Calculated properties

Calculations on a (001)-oriented surface of TaW2 [#69] (20.2 Å thick layer) with DFT (PBE) yield an E_vac − EF of 4.91 eV.
Calculations on a neutral Co interstitial in CaCoAuAl9 [P-6m2] (24-atom cell, from the pure elements) with rSCAN (remark: doubtful: it includes the strain energy of another functional's geometry) yield an E_form of 0.04 eV.
Calculations on Li3AgC2O6 [P1] with SevenNet-0 (machine-learned potential) (remark: doubtful: the cell and its end members may not have kept one structure) yield an Ag2CO3–Li2CO3 mixing energy (P21/m endmembers as reference) of 17.14 meV per atom.
With r2SCAN meta-GGA, we obtain for zirconium titanate [#51] a volume of 12.9 A^3/atom.
With mBJ, we obtain for Sc2InGaN4 [#25] (remark: doubtful) an orientationally averaged effective hole mass (harmonic average) of 0.658 mₑ.
With r2SCAN meta-GGA, we obtain for a neutral Sc vacancy (site 2 of 3) in InScN2 [Cm] (36-atom cell) a net μ_spin per cell of 3 Bohr magnetons and a largest atomic spin magnetic moment of 0.617 Bohr magnetons.
Calculations on a Si(i)^× center in MoPt2Si3 [#26] (24-site supercell, all Δμ = 0 relative to the elemental phases) with DFT (PBE) (remark: doubtful: it includes the strain energy of another functional's geometry) yield an E_form of 4.03 eV.
With DFT-LDA, we obtain for a (11-20)-oriented surface of Ga5PAs4 [#160] (6.0 Å thick layer) (remark: doubtful: it includes the strain energy of another functional's geometry) a surface energy of 0.87 J/m2.
Calculations on a (11-20)-oriented surface of ScInAl2N4 [#156] (8.3 Å thick layer) with HSE06 hybrid DFT yield an EA of 2.86 eV.
With DFT (PBE), we obtain for a Zn(i)^× center in Zn2SSe [#160] (28-site supercell, all Δμ = 0 relative to the elemental phases) an E_form of 2.90 eV.
With DFT (PBEsol), we obtain for a neutral Si-on-Ge antisite in Si2GeN4 [P21/m] (42-atom cell, from the pure elements) an E_form of -2.48 eV.
With PBE+D4, we obtain for As4S3Se3 [Cm] an effective mass of electrons of 0.17 mₑ.
Calculations on TaNb5N6 [#189] with MACE-MPA-0 (machine-learned potential) yield a volume of 10.9 A^3/atom.
Measurements on NiSi (Pnma) find a work function of 4.7 eV. Calculations on the (100) surface of MnP-type NiSi [Pnma] (10.2 Å film) with DFT (PBEsol) yield an E_vac − EF of 4.87 eV.
With r2SCAN+rVV10, we obtain for a (100)-oriented surface of LaPd2Sb2 [#129] (7.0 Å thick layer) (remark: doubtful: it includes the strain energy of another functional's geometry) a surface energy of 1.03 J/m2.
Calculations on a (110) thin film of nickel monoaluminide (thickness: approx. 10 Å) with DFT (PBE) yield an E_vac − EF of 4.76 eV.
Calculations on a Pb(Ga) center in Al2InGa3Sb6 [#157] (1 out of 9) with r2SCAN+rVV10 (remark: doubtful) yield a substitution energy E_sub of 1.05 eV.
With DFT (PBEsol), we obtain for FeCoPtNi [#6] a density of states N(E) averaged over approximately EF ± 0.4 eV of 1.087 states/eV per atom, a spin polarization near the Fermi level of -41.11 % and a largest atomic spin magnetic moment of 2.753 Bohr magnetons.
Calculations on neutral vanadium on the silicon site in VCoSi [#216] (24-atom supercell) with DFT (PBE) (remark: doubtful: the moment doesn't fit the electron count, so bands are partly filled on this k-mesh) yield a theoretical E_gap (HOMO-LUMO) of 0.000 eV.
With DFT (PBEsol), we obtain for a C(N) center (site 3 of 4) in Ga3AlN4 [#156] (1 out of 16) (remark: doubtful) a net μ_spin per cell of 0.419 Bohr magnetons and a largest atomic spin magnetic moment of 0.082 Bohr magnetons.
With PBEsol+D3, we obtain for the (11-20) surface of LiAlS2 [P3m1] (11.3 Å film) an EA of 3.59 eV.
With DFT (PBEsol), we obtain for a (110)-oriented surface of zinc-blende copper monochloride (9.4 Å thick layer) an EA of 4.12 eV.
Calculations on Ge substituting for As in Ag3As [P63cm] (1 in 6) with DFT (PBEsol) yield a unit-cell parameter a of 7.758 angstrom, a c lattice constant of 8.110 angstrom, a ⟨dNN⟩ (dopant site, 11-fold coordination) of 2.798 angstrom and a ΔV_atom/V_atom of -0.518 %.
Calculations on Hf4PdCd [#12] with PET-MAD-S 1.6 (machine-learned potential) yield an incompressibility of 111 GPa.
Calculations on a neutral B vacancy (site 1 of 2) in ZrNb3B8 [P6/mmm] (24-atom cell) with revPBE+SOC yield a density of states N(E) averaged over approximately EF ± 0.4 eV of 0.244 states/eV per atom.
In experiments on CuInGeSe4 (tetragonal), the band gap is 1.26 eV. With DFT (PBEsol), we obtain for CuInGeSe4 [#82] a theoretical max. energy gap near EF of 0.612 eV and a theoretical E_gap (HOMO-LUMO) of 0.612 eV.
Calculations on AlHfZrNbO8 [#82] with DFT (PBE) yield a theoretical bandgap energy of 2.97 eV.
Calculations on a Pb(In) center (next to 1 In and 3 Se) in In3GaTe2Se2 [#156] (1 out of 12) with DFT-LDA (remark: doubtful) yield a net μ_spin per cell of 0.367 Bohr magnetons and a largest atomic spin magnetic moment of 0.032 Bohr magnetons.
Calculations on WMo2S2Se4 [#8] with HSE06@PBE yield a theoretical Eg^dir of 1.729 eV.
With DFT (PBEsol), we obtain for Ca substituting for Li in NaLiAg2Cl4 [Pmm2] (1 in 4) a substitution energy E_sub of -0.50 eV.
With DFT (PBEsol), we obtain for the (10-10) surface of CrMn3Te4 [P-3m1] (7.1 Å film) (remark: not the ground state; doubtful) a density of states N(E) averaged over approximately EF ± 0.2 eV of 0.738 states/eV per atom and a spin polarization near the Fermi level of 12.09 %.
Calculations on the (110) surface of RuPtAuCu [Pmm2] (6.7 Å film) with DFT (PBE) yield a surface energy of 1.43 J/m2.